Calculated properties

optB88-vdW//r²SCAN+rVV10 gives the reaction O-H* + HfCp2Cl2 → O-Hf(C5H5)2Cl* + HCl (HfCp2Cl2 = dichlorobis(cyclopentadienyl)hafnium) on SiOCH, modeled as methylated amorphous SiO<sub>2</sub> with 2.8 Si-CH<sub>3</sub> and 1.4 OH per nm² (surface cell area 1.45 nm²) (remark: not checked against measurements; one patch of a glass that a learned potential made; the slab may have a lower form) a final-state energy with products adsorbed, relative to reactants at infinite separation of -0.81 eV, a net reaction energy with reactants and products at infinite separation of -0.31 eV, a reaction energy from the separated reactants to the separated products, with the surface annealed of -0.49 eV and a reaction energy for desorption of the gaseous product of 0.50 eV.
RPBE//r²SCAN+rVV10 predicts that the etch step (*Si)2SiCl2 → the surface without it + SiCl2(g) (SiCl2 leaving; once the site has reacted with 1 Cl2) on Si(100) 2×1 with both atoms of every dimer bearing one Cl (1.18 nm² supercell) (remark: not checked against measurements; includes the strain of a crowded layer) has an E<sub>rxn</sub> to the adsorbed product state of -0.09 eV.
rev-vdW-DF2//r²SCAN+rVV10 gives the reaction RuCpEt(CO)2 → Ru(C5H5)Et(CO)* + CO (RuCpEt(CO)2 = dicarbonyl(cyclopentadienyl)(ethyl)ruthenium) on amorphous Si<sub>3</sub>N<sub>4</sub> with surface densities of 4.3 NH<sub>2</sub> and 4.3 NH per nm² (surface cell area 1.16 nm²) (remark: not checked against measurements; its edge-sharing tetrahedra may be unusually reactive; one patch of a glass that a learned potential made; the slab has a lower form) a final-state energy with products adsorbed, relative to reactants at infinite separation of 0.53 eV, a net reaction energy with reactants and products at infinite separation of 0.80 eV and a reaction energy for desorption of the gaseous product of 0.27 eV.
optB88-vdW//rev-vdW-DF2 gives the splitting of SiCl<sub>2</sub>OH* into SiCl<sub>2</sub>* and OH* on the tetragonal MoSi<sub>2</sub>(112) surface with silicon as the outermost layer (remark: not checked against measurements) a reaction energy relative to isolated adsorbed species, without coadsorbate interactions of -0.17 eV.
optB88-vdW//rev-vdW-DF2 gives the reaction Mo(CH2CHCH2)(Cp)* → Mo(CH2CHCH2)* + (Cp)* on Mo(110) (remark: this method puts whole depositions too far uphill) a reaction energy relative to isolated adsorbed species, without coadsorbate interactions of -0.10 eV.
r²SCAN+rVV10//rev-vdW-DF2 predicts that the reaction H<sub>2</sub>* + Cl* → HCl* + H* on Al/Ir-terminated IrAl(110) (remark: not checked against measurements) has a reaction energy relative to isolated adsorbed species, without coadsorbate interactions of 0.14 eV.
rev-vdW-DF2 predicts that the reaction Co(cyclo[CCHCHCHCH])(Cp)* → Co(Cp)* + cyclo[CCHCHCHCH]* on Co(0001) (remark: this method puts whole depositions too far uphill) has a reaction energy relative to isolated adsorbed species, without coadsorbate interactions of 0.67 eV.
r²SCAN+rVV10//rev-vdW-DF2 gives the reaction PO* → O* + P* on Ru(10-15) (remark: not checked against measurements) a reaction energy relative to isolated adsorbed species, without coadsorbate interactions of -0.98 eV.